First-principles data

monoclinic RbK5H6 (C2/m) by r2SCAN -> conduction-band density-of-states effective mass 1.2 m_0, conduction band effective density of states Nc at 300 K 3.1e+19 cm⁻³, CB1–CB2 separation 0.66 eV, valence-band hole effective mass 1.8 m_0, hole density-of-states effective mass 7.3 m_0, NV (300 K) 5e+20 cm⁻³
tetragonal Ca2Sc4Bi3O2 (I4/mmm) by r2SCAN -> electron occupation of the 2p subshell per oxygen atom 5.1, occupied O 2p band center relative to the Fermi level -5.94 eV
Ba3Pt2Sn3 (Cmcm) by r2SCAN -> C_abs/V of a small sphere in water (400–700 nm) 20 μm²/μm³, C_abs/V of a small sphere in water (700–1350 nm) 8.9 μm²/μm³
Eu3O4Br (Cmcm) by r2SCAN -> mean Eu Bader volume 16.4 Å3, mean O Bader volume 15.5 Å3, mean Br Bader volume 35.5 Å3
Ta2Ru5Ge (Pbam) by r2SCAN -> Ge quadrupolar coupling magnitude 29.5 MHz, frequency of the uppermost Ge NQR line 4.81 MHz
orthorhombic YCu2In (Pmma) by r2SCAN -> 4d-projected local density of states at the Fermi level per eV per yttrium atom 1.03, 3d-projected local density of states at the Fermi level per eV per copper atom 0.16, 5s-projected local density of states at the Fermi level per eV per indium atom 0.041, 5p-projected local density of states at the Fermi level per eV per indium atom 0.46
monoclinic KScSiS4 (P21) by r2SCAN -> Sc quadrupolar coupling magnitude 12.4 MHz, frequency of the uppermost Sc NQR line 2.51 MHz, Vzz at the Si nucleus 0.97 ×10²¹ V/m², EFG asymmetry parameter η at the Si site 0.97
triclinic AmHP4O12 (P-1) by r2SCAN -> shortest H–O distance 1.00 Å, shortest P–O distance 1.47 Å, shortest Am–O distance 2.35 Å
monoclinic Th2Os2Si2C (C2/m) by r2SCAN -> shortest Os–C distance 1.91 Å, shortest Os–Si distance 2.42 Å, shortest Th–C distance 2.75 Å
ZrTa4Mo5 (P4/mmm) by r2SCAN -> 4d-projected local density of states at the Fermi level per eV per zirconium atom 0.72, 5d-projected local density of states at the Fermi level per eV per tantalum atom 0.46, 4d-projected local density of states at the Fermi level per eV per molybdenum atom 0.90
orthorhombic TlBeCrS3 (Cmcm) by r2SCAN -> conduction-band density-of-states effective mass 3.9 m_0, conduction band effective density of states Nc at 300 K 1.9e+20 cm⁻³, energy distance to the next-lowest conduction band with the same spin orientation 0.00 eV, valence-band hole effective mass 0.62 m_0, hole density-of-states effective mass 0.70 m_0, NV (300 K) 1.5e+19 cm⁻³
YTa2Ga4 (I4/mmm) by r2SCAN -> Vzz at the Y nucleus 6.32 ×10²¹ V/m², EFG asymmetry parameter η at the Y site 0.00, Vzz at the Ta nucleus -27.4 ×10²¹ V/m², EFG asymmetry parameter η at the Ta site 0.00, Ta quadrupolar coupling magnitude 2100 MHz, frequency of the uppermost Ta NQR line 450 MHz
triclinic Ce4MgTi3O12 (P-1) by r2SCAN+U -> effective mass of electrons 6.40 m_0
monoclinic Ti3Zn2Al4 (C2/m) by r2SCAN -> spectral position of the reflectivity minimum 460 nm, R at the reflectance dip 40 %
orthorhombic MgPd8Sb2 (Immm) by r2SCAN -> ε′(633 nm) -8.0, absorptive part ε2 of the complex permittivity for 633 nm light 20
tetragonal LaY3Ga4 (P4/mmm) by r2SCAN -> atomic volume 23.7 Å³ per atom